Calculated properties

compound; symmetry; case; method; volume [Å³/atom]
ordered Mg₀.₅Zn₀.₅; R3̄m; at 5 gigapascals; r²SCAN; 16.7
SnGeSiSe₆; P2; +1.6% biaxial strain parallel to (100); MACE-MPA-0 (machine-learned potential); 38.7